DFT results

## model 2 of an O vacancy with added 2 H near the a-SiO2/a-InGaZnO4 interface, z = 1.7 Å into amorphous SiO2, with z = 0 at interface 1
HISS results
remark: one site in one model; the passivant doesn't stay bonded at the defect; includes a wider rearrangement of the stack; an unsure charge correction; its depth differs with its charge; the same calculation in HSE06 missed its lab check
Fermi level above the amorphous InGaZnO4 VBM at which charge states +4 and 0 have equal formation energy: 2.85 eV

## O vacancy decorated with 2 H atoms near the amorphous Al2O3/amorphous InGaZnO4 interface, z = 0.4 Å into amorphous Al2O3, with z = 0 at interface 2
TASK results
remark: one site in one model; one charge is only metastable; the same calculation in HSE06 missed its lab check
Fermi level above the amorphous InGaZnO4 VBM at which charge states +2 and +1 have equal formation energy: 4.33 eV
Fermi level above the amorphous InGaZnO4 VBM at which charge states +2 and 0 have equal formation energy: 2.64 eV